First-principles data

At the ωB97M-V//r2SCAN+rVV10 level, hexafluorobutadiene adsorbed on aminated monoclinic HfO2(001), with 3.8 bridging NH2 and 3.8 bridging OH per nm² (coverage 0.95 per nm², reacted: split into C4F5 (on O) and F (on Hf), 1 C-F bond opened) (remark: not checked against measurements; the surface is metastable, as it has a lower form; other products may be lower) shows an E_ads for reactive adsorption from the gas phase (negative if exothermic) of -2.25 eV. At the r2SCAN-D4//ωB97X-D3(BJ) level, the gas-phase ion-pair formation e⁻ + Sn(OH)(iPr-amd) → Sn(iPr-amd)⁺ + OH⁻ + e⁻ (iPr-amd: N,N'-diisopropylacetamidinato) (remark: not checked against measurements) shows a 0 K thermochemical threshold energy of 7.84 eV. According to PBEsol, the band of the symmetric Si-N stretch of N bonded to Hf and two Si (mixed with the Si-N stretch of NH bonded to Hf and Si; one mode per cell) at the reacting site after the step N-H* + N-Hf(NH2)3* → (N)2Hf(NH2)2* + NH3 (earlier: HfCl4 binds at N-H and loses Cl as HCl, then NH3 replaces the grafted group's Cl with NH2, releasing HCl (three times)) on β-Si3N4(0001) with surface densities of 6.0 nm⁻² for NH2 and 6.0 nm⁻² for NH (1.5 nm² supercell) (remark: not checked against measurements; the product may have lower forms; rough, from few k-points) has an in-plane IR intensity per cell (x + y) of 230 km/mol. At the DD-r2SCAN level, Cd at a substitutional site (Cd_C) in cubic C (carbon) (space group Fd-3m) (overall spin moment 3 μB when the defect charge is +1, 2 μB when it is 0) shows a (1+/0) charge transition level above the VBM of 1.80 eV and a (1+/0) charge transition level below the CBM of 3.79 eV. At the r2SCAN level, lanthanum- and titanium-doped Pca2_1 Hf0.5Zr0.5O2 with the two dopants on 12.5% and 6.25% of the cation sites respectively and 3.12% of the O sites vacant for charge compensation (zero pressure, one Hf13Zr13La4Ti2O62 SQS) (remark: not checked against measurements) shows a Hill bulk modulus, B_H of 180 GPa and a shear modulus G (VRH) of 78 GPa. At the r2SCAN level, the recoil ejection of O from the surface of bare bixbyite In2O3(111) (velocity given to the outermost O atom at 50° from the outward normal, random unshadowed azimuth, O-In bonds to the surface: 3, 1.78 nm² cell, T = 0 K) shows a mean O–In anchoring bond length, pre-kick of 2.14 Å, a q_Bader of the kicked O (before the kick) of -1.22 e and a pre-recoil average Bader net charge of the indium atoms bonded to it of 1.90 e. According to r2SCAN, an In atom (with a share of the trapped electrons; neighbours O at 2.22, 2.25, 2.29 and 2.44 Å; nearest metal Ga at 2.60 Å; 2.46 Å from the defect) at an O vacancy holding one H (charge -1; as H on metal; the missing O was bonded to 4 In; nearest metals In at 2.2 Å, In at 2.3 Å, In at 2.5 Å, In at 2.6 Å and Ga at 3.5 Å) in a-InGaZnO (In:Ga:Zn = 3:1:1) (remark: such values missed their lab check, which had only other elements; a learned potential made the glass; it may ionize in a larger cell; metals trap two of the electrons, and in HSE06 such forms are almost never as stable as charge +1; the sign means little, as η is near 1) has a ¹¹⁵In quadrupolar coupling constant C_Q of -393 MHz and an asymmetry parameter of the nuclear quadrupole interaction of 0.90. According to PBEsol on r2SCAN geometries, Zr at an interstitial site (Zr_i) in tetragonal tantalum nitride (Ta4N5) (space group I4/m) (remark: not checked against measurements; it pushes an atom of Ta off its site) has an E_sol(Zr) vs. bulk Zr of -1.00 eV. At the HSE06 level, Hg at the Al position (Hg_Al) in sapphire (alumina) (charge +1, spin 1, about C3 symmetry, nucleus: Al with 6 O at 1.84 to 1.98 Å, 3.27 Å from the atom with the most spin, mean of 3 alike) shows an e²qQ/h of ²⁷Al of 2.63 MHz, a nuclear quadrupole coupling asymmetry η of 0.66, a local spin population from Voronoi analysis of -0.001 electrons, a site-projected net spin of s character (PAW sphere) of -0.001 electrons and an atomic p spin population ρ_p (PAW sphere) of -0.001 electrons. At the HSE06 ΔSCF on r2SCAN+rVV10 geometries level, a surface O atom (bonded to 3 Zr, and to Si of the adsorbate; 0.9 Å below the adsorbate-free surface's top heavy atom) beside intact adsorbed SiH2I2 on OH-terminated m-ZrO2(-111) (4.5 bridging OH nm⁻²) (surface coverage 0.75 nm⁻²) (remark: its lab check passed, but had no case like this; at best metastable, as a reacted form is lower; a bond of the surface opens) shows an E_B(O 1s) (adsorbate-free surface E_vac = 0, calibrated to one experimental line) of 535.14 eV and a XPS chemical shift of O 1s from the substrate component of 0.51 eV. According to transition-state theory on r2SCAN+rVV10, an individual nickel atom adsorbed on the (111) surface of aluminum under an equibiaxial compressive strain of 1.5% (remark: not checked against measurements; only a scale, as the barrier is under 3 kT) has a surface-diffusion hop rate per path, lowest-barrier direction, 25 °C of 4.3e+11 s⁻¹, a surface-diffusion hop rate per path, lowest-barrier direction, 100 °C of 6.3e+11 s⁻¹, a surface-diffusion hop rate per path, lowest-barrier direction, 250 °C of 9.7e+11 s⁻¹ and a surface-diffusion hop rate per path, lowest-barrier direction, 400 °C of 1.2e+12 s⁻¹. According to LAK on r2SCAN geometries, cubic SrTiO3 (Pm-3m) with La at 3.7% of the Sr positions and a dopant density of 6.2 × 10²⁰ /cm³ (neutral dopants arranged periodically, fixed undoped r2SCAN cell, without spin-orbit interaction) (remark: not checked against measurements; forms that distort the whole host were lower) has a penetration of the Fermi level into the conduction band of 0.107 eV. According to PBE0-D3(BJ) on r2SCAN+rVV10 geometries, one Ar atom in amorphous Ga2O3 (remark: not checked against measurements; a learned potential made the glass) has a ΔE_sol (free gas → lowest-energy site, negative if exothermic, median over 5 cells) of 1.09 eV. According to optB88-vdW on rev-vdW-DF2 geometries, an ordered monolayer of the carboxylic acid C19H38O2 (R-COOH → RCOO* + H*, R = octadecyl, H* on a surface anion) on bare SnO2(110) in the rutile structure (4.66 molecules/nm², 2 per cell) (remark: not checked against measurements; sensitive to the slab's thickness; not every molecule is bonded to the surface; protons moved, so the layer isn't quite the equation's product) has a SAM formation energy per molecule vs the unfunctionalized surface and gas-phase precursor (negative if exothermic) of -4.03 eV. At the rev-vdW-DF2 level, an ordered monolayer of the thiol C11H24OS (R-SH → RS* + H*, R = 11-hydroxyundecyl, H* on a surface anion) on unfunctionalized GaN(10-10) (2.43 molecules/nm², 2 per cell) (remark: not checked against measurements) shows a SAM formation energy per molecule vs the unfunctionalized surface and gas-phase precursor (negative if exothermic) of -3.56 eV and an areal reaction energy ΔE/A (uncoated surface and gas as reference, ΔE < 0 favorable) of -8.7 eV/nm². At the r2SCAN level, a pair made of Al at the Ga position and an O interstitial (Al_Ga–O_i) in monoclinic InGaZnO4 (IGZO) (space group P2/m) (Ga and Zn ordered in rows, charge -2, C1 symmetry, further mode above the host's phonon bands: the 3rd highest of 4, largest on an O with 1 Ga, 2 Zn and 1 In as neighbours) (remark: the structure may be metastable in r2SCAN) shows a wave number within the harmonic approximation of 746 cm^-1. At the ωB97X-D3(BJ) level, the gas-phase oxidative addition Rh(acac)(cod) + CH4 → RhH(acac)(CH3)(cod) (acac: acetylacetonate, cod: 1,5-cyclooctadiene) (remark: a species has a lower, rearranged form) shows a reaction entropy change ΔS at 298 K and a pressure of 1 bar of -135.4 J/(mol K) and a ΔZPE of reaction of 4.3 kJ/mol. According to r2SCAN on r2SCAN+rVV10 geometries, a C atom (in C10H10Y; bonded to H, 2 C and Y; one of 10 alike) of the adsorbed product of the step O-H* + YCp3 → O-Y(C5H5)2* + CpH on hydroxylated α-cristobalite SiO2(101) (single silanols, 4.9 OH/nm²) (surface coverage 0.61 nm⁻²) (remark: the product may have lower forms) has a ground-state q_Bader(C) of -0.13 e, a net Bader charge of the core-ionized carbon atom, core-hole charge included of -1.26 e, a Bader electrons gained by the adsorbate upon core-hole creation (overestimates the charge transfer) of 0.08 and a spread of the C 1s initial-state shifts across like atoms (highest minus lowest) of 0.13 eV. According to rev-vdW-DF2, the reaction Ir(CH3C(O)CHC(CH2)O)(acac)* → Ir(acac)* + CH3C(O)CHC(CH2)O* on Al/Ir-terminated IrAl(110) (acac: acetylacetonate) has an Ir-O bond length in the transition state (breaking bond) of 2.47 Å, an abs(ν_imag) at the TS, rigid slab of 88 cm^-1 and a q_ads(TS), net Bader charge of -1.51 e. At the PBEsol on HSE06 geometries level, Os at the Al position (Os_Al) in w-aluminum nitride (charge +2, spin 1/2, about Cs symmetry, nucleus: Al with 4 N at 1.86 to 1.95 Å, 3.24 Å from the atom with the most spin, mean of 2 alike) shows an e²qQ/h of ²⁷Al of 6.79 MHz and a local spin population from Voronoi analysis of 0.005 electrons. At the r2SCAN+rVV10 level, the band of the bend of CH bonded to two C and Pt (mixed with the rock of CH3 bonded to Pt; the 6th highest in wavenumber of 6 such; 3 modes per cell) at the reacting site after the step Pt(MeCp)Me3 → C9H15Pt* + H* (Pt(MeCp)Me3 dissociates at a C-H bond of the ring's methyl) on Ir(111), with a quarter layer of O in fcc hollows (2×2) (1.0 nm² supercell) (remark: such values missed their lab check in r2SCAN+rVV10; the product may have lower forms) shows a harmonic freq. (intensity-weighted avg.) of 837 cm^-1. At the r2SCAN level, heavily scandium-doped GaAs (F-43m, 1.4×10²¹ dopant atoms/cm³ on 6.25% of the gallium sites) (neutral dopants arranged periodically, fixed undoped r2SCAN cell, without spin-orbit interaction) (remark: not checked against measurements) shows a dopant-induced VB edge shift (host-core reference) of -0.147 eV, a retained spectral weight at the valence band maximum (VBM) of 92 %, a Sc character at the top of the valence band of 7.8 %, a conduction-band shift ΔE_c relative to the undoped crystal, aligned at the host cores of 0.150 eV, an unfolded spectral weight of the conduction band minimum of 87 % and a Sc contribution to the conduction band minimum of 0.4 %. According to PBEsol ΔSCF on HSE06 geometries, an O atom (bonded to 2 Si at 1.60 to 1.68 Å with an angle of 146°; 2.5 Å from the defect's centre; at the Si/SiO2 interface at the channel's upper face) at interstitial H (charge +1; 0.9 Å into the Si from the Si/SiO2 interface at the channel's upper face) in a stack of ZrO2-on-SiO2 dielectric stack on the (001) surface of silicon (remark: atoms' shifts narrowly missed their lab check; one small model of the interface; a final state kept from drawing electrons into an empty level) has an O 1s XPS peak shift on the binding-energy scale, measured from the mean position inside the defect-free amorphous SiO2 covering the top of the channel of -0.14 eV, an initial-state effect on the O 1s core-level shift relative to the mean O 1s line of pristine amorphous SiO2 on the channel's upper face of 0.86 eV and a final-state effect on the O 1s core-level shift relative to the mean O 1s line of pristine amorphous SiO2 on the channel's upper face of -1.00 eV. According to rev-vdW-DF2, a bilayer of H-WSeTe (Se-W-Te from the bottom) in AbA CaC stacking (stacking listed bottom to top, anions in uppercase) (remark: not checked against measurements) has a valence band edge E_v relative to the vacuum above the top surface of -4.194 eV and an E_CBM w.r.t. the vacuum above the top surface of -3.406 eV. According to PBEsol on HSE06 geometries, an O vacancy (charge -2; 4.5 Å into the orthorhombic Hf0.5Zr0.5O2 from the interface; nearest its centre are Zr at 1.8 Å, Zr at 2.0 Å and Hf at 2.1 Å) in a stack of orthorhombic Hf0.5Zr0.5O2(100) slab supported on non-crystalline SiO2 (remark: atoms' shifts narrowly missed their lab check; one small model of the interface; the alloy is an ordered stand-in) has an initial-state Zr 3d binding energy shift due to the defect, for a single atom 1.8 Å from the defect centre of -0.52 eV, an initial-state Zr 3d binding energy shift due to the defect, for a single atom 2.0 Å from the defect centre of -1.08 eV, an initial-state Hf 4f binding energy shift due to the defect, for a single atom 2.1 Å from the defect centre of -0.29 eV, an initial-state O 1s binding energy shift due to the defect, for a single atom 2.5 Å from the defect centre of -0.08 eV, a defect-induced chemical shift of the oxygen 1s binding energy (initial state, one atom, lower-valued of 2 environments at 2.7 Å from the defect centre) of -0.12 eV and a defect-induced initial-state O 1s binding-energy shift for one atom 2.7 Å from the defect center (higher-valued of 2 site types at that distance) of 0.20 eV. According to HSE06, a pair made of F at the O position and F at the O position (F_O–F_O) in alpha-quartz germanium dioxide (space group P3_121) (charge -1, spin 1/2, about C1 symmetry, nucleus: O with 2 Ge at 1.72 to 1.81 Å, 3.96 Å from the atom with the most spin) (remark: this charge is never the stable one) has an a_iso(¹⁷O) of -98.2 MHz, an axial component of the ¹⁷O hyperfine tensor, (A∥ − A_iso)/2 of -8.56 MHz, a ¹⁷O NQCC of -7.64 MHz, a nuclear quadrupole coupling asymmetry η of 0.45, a local spin population from Voronoi analysis of 0.061 electrons and a site-projected net spin of s character (PAW sphere) of 0.011 electrons. At the r2SCAN+rVV10 level, polar o-Hf0.5Zr0.5O2 with 3.12% of the cations replaced by Ba and 1.56% of the O sites left vacant as compensation (polar-phase (001) in-plane lattice, ε_∥ = -3%, this phase in its lowest-energy epitaxial orientation, single quasirandom Zr16Hf15BaO63 supercell) (remark: not checked against measurements) shows a relative energy with respect to the ferroelectric Pca2_1 film of -61.2 meV per formula unit. At the HISS level, oxygen vacancy in amorphous In–Zn–O (In:Zn = 5:1) (mean of the values at the individual sites) (remark: a learned potential made the glass; not checked against measurements; some of its traps are shallow in r2SCAN, and may ionise in a larger cell; leaves out sites that trap nothing; at some sites another trap is over 1 eV lower) shows a (2+/0) charge transition level below the CBM of -0.40 eV and an E_C − ε(+2/0), both charge states at one site of -0.07 eV. According to HISS, a threefold-coordinated As with a dangling bond, bonded to one As, one Ga and one In, near the interface of Al2O3 on the As-terminated In0.5Ga0.5As(001) surface (1.4 Å into the In0.5Ga0.5As from interface 2, the lower As-terminated (001) face of In0.5Ga0.5As against Al2O3, total charge 0, reaction: among the atoms of As-H + HF, a step that breaks As-H, As-H and Al-F and forms As-F and H-H) (remark: one path at one site in one model; a more direct path may be much lower; an end point may not be fully relaxed; more than one step, with one saddle converged; not checked against measurements) has a transition state (TS) energy with the non-interacting neutral passivated defect and HF gas molecule as the reference of 0.96 eV. At the r2SCAN level, I at an interstitial site (I_i) in cubic RuAl (ruthenium aluminide) (space group Pm-3m) (lowest-energy site, I kicks out Al and occupies its site, I coordinated by 8 Ru and 5 Al, host Al displaced off-lattice) shows a QTAIM atomic charge q(I) of 0.12 e and a Bader atomic volume of iodine of 16.2 Å3. According to B2GP-PLYP-D3(BJ)//ωB97X-D3(BJ), the gas-phase ion-pair formation e⁻ + MnCp(CO)2(N2) → Mn(CO)2(N2)⁺ + Cp⁻ + e⁻ (remark: not checked against measurements) has a 0 K thermochemical threshold energy of 9.91 eV. At the r2SCAN on r2SCAN+rVV10 geometries level, an F atom (bonded to Ti of the surface) of reacted CF (split into C (on Si and Ti) and F (on Ti)) on bare, unpassivated (001) surface of the C54 polymorph of TiSi2 (surface coverage 0.64 nm⁻²) (remark: the thin slab distorts; the surface is metastable, as it has a lower form; other products may be lower) shows a ground-state q_Bader(F) of -0.68 e, a net Bader charge of the core-ionized fluorine atom, core-hole charge included of -0.01 e and a Bader electrons gained by the adsorbate upon core-hole creation (overestimates the charge transfer) of 0.33.